{"compound": "Si2CN4", "space_group": "#41", "system": "C-site Y, for atomic reservoirs at Δμ(Y) = -5.13 eV and Δμ(C) = 0 eV, zero being the pure element", "method": "r2SCAN with HSE06 band edges", "remark": "the host itself is unstable; the chemical potentials are unsure; not converged with the cell's size; not checked against measurements", "formation energy with Fermi level at valence band top (charge +2) [eV]": 2.21, "formation energy with Fermi level at valence band top (charge +1) [eV]": 3.89, "formation energy with Fermi level at valence band top (charge 0) [eV]": 5.71, "formation energy with Fermi level at valence band top (charge -1) [eV]": 8.45}
{"compound": "stibnite Sb2S3", "system": "interstitial K, dopant-favourable growth limit, μ_K − μ_K(elemental) = -2.58 eV", "method": "r2SCAN+rVV10 with HSE06 band edges", "remark": "a lower state may be missing; not converged with the cell's size; not checked against measurements", "formation energy with Fermi level at valence band top (charge +1) [eV]": 0.52, "formation energy with Fermi level in mid gap [eV]": 1.43}
{"compound": "ordered Mg0.5Zn0.5Se", "space_group": "#115", "system": "Zn-site Na, chemically ordered alloy, growth conditions giving the lowest formation energy, Δμ(Na) = -1.92 eV, Δμ(Zn) = -1.59 eV with respect to elemental Na and Zn", "method": "r2SCAN+rVV10 with HSE06 band edges", "remark": "not checked against measurements", "formation energy with Fermi level at valence band top (charge +1) [eV]": 1.63, "formation energy with Fermi level at valence band top (charge 0) [eV]": 1.31, "formation energy with Fermi level at valence band top (charge -1) [eV]": 1.98, "formation energy with Fermi level in mid gap [eV]": 0.51}
{"compound": "BiSbTe3", "space_group": "#10", "system": "Te-site H, ordered alloy, 2n, first shell of 1 Sb plus 2 Bi averaging 3.04 Å, optimal growth conditions for this defect, elemental-referenced chemical potentials -0.71 eV for H and -0.22 eV for Te", "method": "r2SCAN+rVV10 with HSE06 band edges", "remark": "an unsure finite-size correction; a lower state may be missing; not checked against measurements", "formation energy with Fermi level at valence band top (charge +1) [eV]": 1.89, "formation energy with Fermi level in mid gap [eV]": 2.19}
{"compound": "galena (PbS)", "space_group": "#225", "system": "Pb-site Mg, under the most favourable growth conditions for the dopant, Δμ_Mg = -2.06 eV and Δμ_Pb = 0 eV relative to the elemental phases", "method": "r2SCAN+rVV10 with HSE06 band edges", "remark": "not checked against measurements", "formation energy with Fermi level at valence band top (charge 0) [eV]": 0.53, "formation energy with Fermi level in mid gap [eV]": 0.53}
{"compound": "InAlP2", "space_group": "P-4m2", "system": "Si on P's site, in the growth that favours it most, with chemical potentials relative to the elements of 0 eV for Si and -0.76 eV for P", "method": "r2SCAN with HSE06 band edges", "remark": "not checked against measurements", "formation energy with Fermi level at valence band top (charge 0) [eV]": 1.64, "formation energy with Fermi level at valence band top (charge -1) [eV]": 2.35, "formation energy with Fermi level in mid gap [eV]": 1.21}
{"compound": "Mg3CdTe4", "space_group": "P-43m", "system": "Hf on Mg's site, an ordered alloy, in the growth that favours it most, with chemical potentials relative to the elements of -0.87 eV for Hf and -1.02 eV for Mg", "method": "r2SCAN+rVV10 with HSE06 band edges", "remark": "not checked against measurements", "formation energy with Fermi level at valence band top (charge +2) [eV]": -1.04, "formation energy with Fermi level at valence band top (charge +1) [eV]": 0.46, "formation energy with Fermi level at valence band top (charge 0) [eV]": 2.71, "formation energy with Fermi level at valence band top (charge -1) [eV]": 5.30, "formation energy with Fermi level at valence band top (charge -2) [eV]": 8.65, "formation energy with Fermi level in mid gap [eV]": 1.72}
{"compound": "1T-HfS2", "space_group": "#164", "system": "Hf-site vanadium, under the most favourable growth conditions for the dopant, Δμ_V = -2.93 eV and Δμ_Hf = -5.1 eV relative to the elemental phases", "method": "r2SCAN+rVV10 with HSE06 band edges", "remark": "not checked against measurements", "formation energy with Fermi level at valence band top (charge +1) [eV]": 0.42, "formation energy with Fermi level at valence band top (charge 0) [eV]": 0.74, "formation energy with Fermi level at valence band top (charge -1) [eV]": 1.38, "formation energy with Fermi level in mid gap [eV]": 0.45}